Computed values

compound & space group & method & EFG V_zz (Sn) [×10²¹ V/m²] & (V_xx − V_yy)/V_zz at the Sn site \\
\hline
Rh2InSn & P4/mmm, No. 123 & r2SCAN & -3.50 & 0.00 \\